DFT results

Compound & Symmetry & Functional & Result \\
\hline
Rb2(OH)2·H2O & Amm2 & r2SCAN+rVV10 & volume per atom 12.2 Å³ per atom \\
CsPd2As2 & I4/mmm & r2SCAN & G-modulus 16 GPa; Young's modulus of elasticity 42 GPa \\